{"compound": "Sc4CSb2", "space_group": "I4/mmm", "system": "neutral V_{Sc} center (14-fold site), supercell of 35 atoms", "method": "SCAN+rVV10", "N(E) within ~0.4 eV of EF [states/eV per atom]": 0.648}
{"compound": "Pt7Sn3(100) surface", "space_group": "C2/m", "system": "15.2 Å thin film", "method": "GGA-PBEsol", "N(E) within ~0.2 eV of EF [states/eV per atom]": 0.328}
{"compound": "Ni5GaBi", "space_group": "P4/mmm", "system": "In_{Bi} center, 1 of 4 replaced", "method": "vdW-DF2", "remark": "doubtful: it includes the strain energy of another functional's geometry", "substitution energy [eV]": -0.5}
{"compound": "TiSnS4", "space_group": "P21/c", "method": "PET-OMAD-S (machine-learned potential)", "remark": "without LO-TO splitting", "highest optical phonon frequency at Γ [cm^-1]": 344}
{"compound": "Sc4HfPd5", "space_group": "P4/mmm", "method": "PET-OMat-S (machine-learned potential)", "second-order elastic constant C44 [GPa]": 43.73, "Poisson's ratio (Hill)": 0.363, "polycrystalline longitudinal sound velocity [km/s]": 4.397, "transverse sound velocity vt of the polycrystalline aggregate [km/s]": 2.040, "θD from the mean sound velocity [K]": 259.3}
{"compound": "U2Rh2In", "space_group": "P4/mbm", "system": "Pt_{Rh} center, 12.5% Pt doping", "method": "r²SCAN", "N(E) within ~0.4 eV of EF [states/eV per atom]": 1.249, "degree of spin polarisation around EF [%]": 50.58, "net magnetic moment of the simulation cell (spin only) [Bohr magnetons]": 17.57, "largest atomic spin magnetic moment [Bohr magnetons]": 2.089}
{"compound": "Pb4Hf3TiO12", "space_group": "Pm", "method": "GAM", "remark": "doubtful: it includes the strain energy of another functional's geometry", "E_f [eV per atom]": -2.2}
{"compound": "La2Cu2Ga", "space_group": "C2/m", "system": "neutral La vacancy, 35-atom cell", "method": "r²SCAN", "N(E) within ~0.4 eV of EF [states/eV per atom]": 0.723}